Calculated properties

With r2SCAN + T-matrix and Boltzmann transport, we obtain for a Zr-for-Si substitution in 4H-silicon carbide (4H polytype, quasi-cubic (k) Si site, neutral, averaged over directions) (remark: this method missed its lab check) a defect concentration nd that lowers κL by 10% at 300 K of 1.4e+18 cm^-3 and a defect concentration nd that lowers κL by 50% at 300 K of 4.7e+19 cm^-3.